Task: estimate the LDA on r²SCAN+rVV10 geometries result for an unsupported 6-cation-layer ZrO2 (-111) slab cleaved from the monoclinic P21/c phase (bare, doped with 2 Ga for Zr and 1 O vacancy per 44 Å² cell, dopants in the outermost cation layer) (remark: the same calculation in r2SCAN+rVV10 missed its lab check).
Answer: segregation energy from the film's middle (negative if favorable) -0.782 eV per Ga

Task: estimate the harmonic transition-state theory on rev-vdW-DF2 result for the step SiH4* + I* → SiH3* + HI* on Si-terminated NbSi2(10-12) at a pre-existing I coverage of 5.2 per nm² (1.53 nm² cell) (remark: this method missed its lab check on clean surfaces' barriers; the layer rearranges into a higher form than its reference, and a lower one may exist; an adsorbed state may be short-lived; the barrier may be too high, as the path starts above the reactants' lowest state).
Answer: log10 of the backward rate constant in s⁻¹ (300 °C, per site at unit coverages) -2.2

Q: What does r²SCAN+rVV10//rev-vdW-DF2 give for NH3 adsorbed on Mo(110) precovered with 2.3 (EtCp) per nm² (1.75 nm² cell) (remark: the same calculation in rev-vdW-DF2 missed its lab check on clean surfaces; the clean surface's cell may differ in width)?
A: The change in adsorption energy from the clean surface (positive if weaker) is 0.56 eV.

Q: What does r2SCAN meta-GGA give for N on O's site in anatase TiO2 (space group I41/amd) (net spin 1 μB at charge +2 and 0 μB at charge +1, in a metastable form at charge +1) (remark: one charge is never the lowest (negative U); it has rearranged away from the named sites; a lower electronic state was found; the host also self-traps holes; such energies were too low in their lab check)?
A: The vertical emission energy if radiative (hole capture at charge +1) is 0.85 eV.

Q: What does optB88-vdW//rev-vdW-DF2 give for deposition of solid W from gaseous W(C6H6)2 and (CH3)2NNH2 by W(C6H6)2 + 6 (CH3)2NNH2 → W + 6 CH3NCH2 + 6 HCN + 6 CH4, with all other species gaseous (remark: this method missed its lab check, putting depositions too far uphill)?
A: The electronic reaction energy is 1.45 eV, the reaction free energy with each gas at 1 bar (200 °C) is -8.52 eV, the reaction free energy with each gas at 1 bar (300 °C) is -10.33 eV and the reaction free energy with each gas at 1 bar (400 °C) is -12.13 eV.

Q: What does r²SCAN+rVV10//rev-vdW-DF2 give for Cu(acac)2 adsorbed on Al/Cu-terminated η2-CuAl(001) (axes b < c < a) (acac: acetylacetonate) (remark: the same calculation in rev-vdW-DF2 missed its lab check on binding energies)?
A: The harmonic free energy of adsorption at 10 Pa (200 °C) is -3.16 eV, the harmonic free energy of adsorption at 10 Pa (300 °C) is -2.87 eV and the harmonic free energy of adsorption at 10 Pa (400 °C) is -2.58 eV.

Task: estimate the HSE06 hybrid DFT result for H_i in the interfacial region of Al2O3 on Ge(001) (4.6 Å into the amorphous Al2O3 from interface 1, the upper (001) face of Ge against Al2O3, bonded to 1 O at charge +1, bonded to 2 Al at charge -1) (remark: one site in one model).
Answer: net spin moment (charge state -1) 0.00 μB, length of the H atom's shortest bond, to Al (charge state -1) 1.663 Å and intrinsic atomic orbital (IAO) charge of the H atom (charge state -1) -0.27 e

Q: What does LAK on r²SCAN geometries give for an O atom (bonded to 3 Ga; 2.50 Å from the defect) at an O vacancy (charge +2; the missing O was bonded to 3 Ga; nearest metals Ga at 1.9 Å, Ga at 2.2 Å, Ga at 2.3 Å, Ga at 3.0 Å and Ga at 3.5 Å) in amorphous Ga-Zn oxide (Ga:Zn = 5:1) (remark: such values missed their lab check; a learned potential made the glass)?
A: The quadrupole coupling C_Q of ¹⁷O is 4.09 MHz.

Task: estimate the LC-ωPBE-D3(BJ)/SMD//B3LYP-D4 result for aqueous H2O2/F⁻ oxidation of the Si-Ge bond in a SiH2(OH)-GeH3 cluster representing SiGe (3 further explicit waters, etchant at 1 mol/L, its parts already together, multistep oxidation) (remark: this method missed its lab check; ωB97M-V's barriers for Ge and SiGe are far above those from measured etch rates).
Answer: Gibbs energy barrier at 25 °C (largest rise from the reactants or any minimum reached first) 91.8 kJ/mol and log10 of the Eyring rate per bond in s⁻¹ (25 °C, 1 mol/L of preassociated etchant) -3.3

Task: estimate the PBEsol on HSE06 geometries result for a Ti–Li defect pair (Ti_Al–Li_Al) in w-AlN (charge -2, spin 1/2, about Cs symmetry, nucleus: Al with 4 N at 1.85 to 1.90 Å, 3.21 Å from the atom with the most spin, mean of 2 alike) (remark: the isotropic part lacks core polarization).
Answer: isotropic ²⁷Al hyperfine coupling a 11.1 MHz and axial ²⁷Al hyperfine coupling b (A∥ = a + 2b) 0.93 MHz

Task: estimate the r²SCAN+rVV10 result for a surface O atom (bonded to 2 Hf; accepting an H bond from N; 0.8 Å below the adsorbate-free surface's top heavy atom) beside reacted HfCp(NMe2)3 (turned into C11H24HfN3 (with H from the slab, on Hf and O)) on surface-hydroxylated m-HfO2(001) (7.6 OH_br/nm²) (coverage 0.95 per nm²) (remark: other products may be lower).
Answer: shortest bond length O-Hf 2.00 Å, longest bond length O-Hf 2.03 Å and hydrogen-bond length from H to its acceptor (accepted from N) 1.62 Å

Task: estimate the r²SCAN+rVV10 result for a single Ca atom on free-standing 1H-MoS2 monolayer with a double O_S substitution at one S column (at the transition state for passing through).
Answer: distance from the sheet's mid-plane 0.00 Å, Bader charge of Ca 1.29 e, Hirshfeld moment of Ca 0.00 μB, net spin moment 0.0 μB, shortest Ca-O distance 2.09 Å and shortest Ca-Mo distance 2.36 Å

Task: estimate the RPBE//rev-vdW-DF2 result for SiHCl3* on Si-terminated Mo3Si(110) precovered with 8.9 Si*/nm² (1.35 nm² cell) (remark: the same calculation in rev-vdW-DF2 missed its lab check on clean surfaces).
Answer: adsorption energy (negative if bound) 0.24 eV

Q: What does ωB97M-V//ωB97X-D3(BJ) give for the gas-phase dissociative ionization e⁻ + Cr(CO)4(NCMe) → Cr(CO)3(NCMe)⁺ (rearranged) + CO + 2 e⁻ (NCMe: acetonitrile) (remark: not checked against measurements; far from the other functionals; a ground state's spin is unsure)?
A: The thermochemical threshold energy at 0 K is 6.69 eV.

Q: What does r²SCAN+rVV10 give for the band of the Hf-Cl stretch of Cl bonded to Hf (one mode per cell) at the reacting site before the step O-H* + O-HfCl3* → (O)2HfCl2* + HCl (earlier: HfCl4 binds at O-H and loses Cl as HCl) on hydroxylated m-ZrO2(-111) (4.5 μ-OH per nm²) (1.3 nm² cell)?
A: The mean length of the stretching bonds is 2.385 Å and the Cartesian force constant between the bond's two atoms (along the bond) is 10.6 eV/Å².

Task: estimate the DD-PBE0 on HSE06 geometries result for a missing O atom (V_O) in ZrSiO4 (space group No. 141) (charge +1, spin 1/2, about Cs symmetry, nucleus: O with 1 Si at 1.61 Å and 2 Zr at 2.15 to 2.30 Å, 1.61 Å from the atom with the most spin, mean of 2 alike) (remark: this charge is never the stable one).
Answer: isotropic ¹⁷O hyperfine coupling a -29.4 MHz, axial ¹⁷O hyperfine coupling b (A∥ = a + 2b) -9.10 MHz, quadrupole coupling eQVzz/h of ¹⁷O -3.08 MHz and net spin on the atom (in its Voronoi cell) 0.053 electrons

Task: estimate the r²SCAN molecular dynamics result for the recoil ejection of O from the surface of unterminated α-Al2O3(1-102) (kick along the outward normal to the O atom, which has 4 O-Al bonds to the surface and lies 0.92 Å below the highest atom, 1.22 nm² cell at 0 K, one trajectory after a recoil of 13.66 eV).
Answer: gain in potential energy (at 4.26 fs) 1.18 eV, gain in potential energy (at 8.84 fs) 3.36 eV, gain in potential energy (at 13.08 fs) 5.08 eV, gain in potential energy (at 18.97 fs) 6.87 eV, gain in potential energy (at 26 fs) 8.33 eV and gain in potential energy (at 32.81 fs) 9.21 eV

Task: estimate the r²SCAN+rVV10 result for GaEt3 adsorbed on fluorinated rutile SnO2(110), with 4.7 terminal F and 4.7 bridging F per nm² (coverage 0.78 per nm², intact) (remark: the gap nearly closes, so it's sensitive to the cell and method; at best metastable, as a reacted form is lower in r2SCAN+rVV10).
Answer: net Bader charge on the adsorbate 0.92 e, vacuum level shift on adsorption -2.58 eV and magnitude of the adsorbate's Hirshfeld spin moment 0.98 μB

Q: What does HSE06 on r²SCAN+rVV10 geometries give for rutile-structured TiO2 with 1 boron substituted for titanium and 1 interstitially incorporated hydrogen per 16 formula units (lowest arrangement found, stress-free, space group P1) (remark: not checked against measurements; the rutile cell can't hold a distortion that may lower it)?
A: The calculated band gap is 3.51 eV.

Q: What does RPBE//rev-vdW-DF2 give for the reaction of adsorbed MoF2 with adsorbed hydrogen to form adsorbed MoF and adsorbed HF on Mo/Si-terminated tetragonal MoSi2(110) (remark: this method puts whole depositions too far uphill)?
A: The reaction energy (each species adsorbed separately) is 0.88 eV.

Q: What does HSE06 hybrid DFT give for a Cu–Sn defect pair (Cu_i–Sn_Si) in Si-I (charge 0, spin 1/2, about C2v symmetry, nucleus: Cu with 9 Si at 2.44 to 2.79 Å and 1 Sn at 2.77 Å, part of the defect and with the most spin) (remark: transition-metal guests' couplings missed their lab check; probably depends on the cell's size)?
A: The principal ⁶³Cu hyperfine value (smallest in size) is 1355 MHz, the principal ⁶³Cu hyperfine value (middle in size) is 1356 MHz, the principal ⁶³Cu hyperfine value (largest in size) is 1356 MHz and the core-polarization part of the isotropic ⁶³Cu hyperfine coupling is 9.04 MHz.

Task: estimate the r²SCAN on r²SCAN+rVV10 geometries result for a surface Si atom (bonded to 2 Si and Ge, and to Cl of the adsorbate; 0.7 Å below the adsorbate-free surface's top heavy atom) beside intact adsorbed ZrCl4 on clean p(2×2)-reconstructed Si0.5Ge0.5(100) surface with asymmetric dimers (coverage 0.82 per nm²) (remark: one random arrangement of the alloy).
Answer: Bader charge of Si (ground state) 0.24 e and Bader charge of Si (with the core hole, counting its charge) -0.58 e

Q: What does harmonic transition-state theory on RPBE//rev-vdW-DF2 give for the reaction Rh(acac)3* → Rh(CH3C(O)CC(CH3)O)(acac)2* + H* on Al/Rh-terminated RhAl(110) (acac: acetylacetonate) (remark: the surface itself rearranges; close to its periodic image, so may depend on the cell's size; the barrier may be far too high, as the path may not begin at the reactant's lowest pose)?
A: The log10 of the backward rate constant in s⁻¹ (300 °C, per site at unit coverages) is -8.6.

Q: What does LDA on r²SCAN+rVV10 geometries give for a free-standing (010) film of 6 cation layers cut from polar orthorhombic (Pca21) ZrO2 (polar axis c, 2×1 cell, bare, doped with 1 Sr for Zr and 1 O vacancy per 54 Å² cell, dopants in the outermost cation layer) (remark: the same calculation in r2SCAN+rVV10 missed its lab check; includes a rearrangement of a face with the dopants in the middle)?
A: The segregation energy from the film's middle (negative if favorable) is -0.748 eV per Sr.

Q: What does HSE06 on r²SCAN geometries give for a Ga atom (bonded to 4 O; 3.57 Å from the defect) at interstitial H (charge -1; as H on metal; nearest metals Ga at 1.5 Å, Zn at 2.8 Å, Zn at 2.9 Å, Ga at 3.1 Å and Ga at 3.2 Å) in amorphous gallium-zinc oxide (1:1 Ga:Zn) (remark: such values missed their lab check; a learned potential made the glass; usually not the lowest form at this charge)?
A: The quadrupole coupling C_Q of ⁷¹Ga is 28.8 MHz.

Task: estimate the r2SCAN meta-GGA result for a H–P defect pair (H_i–P_Si) in quartz (SiO2) (space group No. 154) (net spin 1 μB at charge -1 and 0 μB at charge -2, in a metastable form at charge -1) (remark: one charge is never the lowest (negative U); the pair isn't bound at some charges; such energies were too low in their lab check).
Answer: vertical emission energy if radiative (electron capture at charge -1) 0.79 eV, vertical photoionization energy (electron release from charge -2) 3.94 eV, vertical emission energy if radiative (hole capture at charge -2) 2.66 eV and vertical photoionization energy (hole release from charge -1) 5.82 eV

Task: estimate the r²SCAN+rVV10 on rescaled r²SCAN geometries result for the V_N–S complex in MoN (space group No. 62) (S next to 6 Mo and 6 N, including the vacancy's formation, S taken from H2S with release of H2, removed N referred to the pure element) (remark: not checked against measurements; the defect's cell may have distorted, which slightly raises its energy).
Answer: solution energy (without zero-point energy) 2.05 eV and solution energy (with zero-point energy from r2SCAN) 2.00 eV

Task: estimate the r²SCAN molecular dynamics result for the recoil ejection of C from the surface of 4H-SiC(0001) with one H on each top Si atom (kick 50° from the outward normal at a random open azimuth to the C atom, which has 4 C-Si bonds to the surface and lies 2.10 Å below the highest atom, 0.98 nm² cell at 0 K, one trajectory after a recoil of 21.06 eV).
Answer: rise of the C (at 47.19 fs) 3.55 Å, rise of the C (at 56.82 fs) 4.04 Å, rise of the C (at 68.33 fs) 4.54 Å and rise of the C (at 80.17 fs) 5.01 Å

Task: estimate the ωB97X-D3(BJ) result for the reactant complex of the gas-phase protolysis Pt(CH3)(cod)Cl + HCl → Pt(cod)Cl2 + CH4 (singlet; cod: 1,5-cyclooctadiene).
Answer: entropy at 298 K and 1 bar relative to the separated reactants -129.6 J/(mol K) and total Hirshfeld charge on the first reactant's atoms 0.07 e

Task: estimate the TASK result for a near-interface Ga vacancy, HfO2 on (110) GaAs (5.0 Å into the GaAs from interface 2, the lower (110) face of GaAs against HfO2, at a site bonded to 4 As) (remark: one site in one model; shallow levels aren't counted; the defect moves or rebonds away from this site; a broken-symmetry spin state).
Answer: stable charge with the Fermi level at the VBM of GaAs 1 e and stable charge with the Fermi level at the CBM of GaAs -3 e

Task: estimate the harmonic transition-state theory on optB88-vdW//rev-vdW-DF2 result for the reaction HCOOH* → HCOO* + H* on Ir(211) precovered with 1.6 hfac per nm² (1.82 nm² cell, hfac: hexafluoroacetylacetonate) (remark: the same calculation in rev-vdW-DF2 missed its lab check on clean surfaces' barriers; any barrier to entering the layer is left out).
Answer: log10 of the reaction probability per collision from the gas (300 °C, if the layer doesn't block it) 0.0

Q: What does LC-ωPBE give for a Ge dangling bond with two Ge and one Si back-bond near the SiO2/Si0.25Ge0.75(001) interface, the Si0.25Ge0.75 relaxed (0.5 Å into the Si0.25Ge0.75 from interface 2, total charge 0, reaction: Ge• + H2O → Ge-OH + H) (remark: one path at one site in one model; the released atom ends up bonded, not free; an end point may not be fully relaxed; more than one step, with one saddle converged; not checked against measurements)?
A: The energy of the transition state relative to the neutral dangling bond alone and H2O in the gas is 1.96 eV.